| Compound | Space group | Method | D(E_F) [per eV per atom] |
|---|---|---|---|
| Yb | Im-3m | r²SCAN | 0.96 |